With r2SCAN+rVV10, we obtain for monoclinic Sc4Bi3Sb (scandium bismuth antimonide) in P2/c, no. 13 an avg. Bader vol. (Sc) of 12.6 Å^3, an avg. Bader vol. (Bi) of 40.3 Å^3 and an avg. Bader vol. (Sb) of 39.4 Å^3. With hybrid DFT (HSE06), we obtain for Ni2RuPt in I-4m2 a calculated electronic band gap of 0.0 eV. With DFT (r2SCAN), we obtain for monoclinic K3Na2RhF9 (potassium sodium rhodium fluoride) in C2/m, no. 12 an average volume per atom of 15 Å^3/atom. With r2SCAN+rVV10, we obtain for tetragonal Cs3CdCl5 (cesium cadmium chloride) in I4/mcm, no. 140 an effective mass of electrons of 0.57 m_0.